According to HSE06@PBE, LiLa2TaO6 in P2_1/c has a computed minimum direct band gap of 6.045 eV.
At the WC level, Sc4AlN5 in C2/m (remark: doubtful: the gap is so narrow that the bands may be crossed or inverted) shows a computed minimum direct band gap of 1.251 eV.
According to DFT (PBE), zinc(II) chloride(1 1 0) in I-42d (film 8.3 angstroms in thickness) has a computed minimum direct band gap of 3.701 eV.
According to PBE0@PBE, Ba2LaSbO6(0 1 0) in C2/m (film 6.1 angstroms in thickness) has a computed minimum direct band gap of 4.241 eV.